According to rev-vdW-DF2, alpha-molybdenum diboride(11-20) surface (P6/mmm, #191) (4.5 Å film) (remark: doubtful: it includes the strain energy of another functional's geometry) has a γ_surf of 2.64 J m⁻².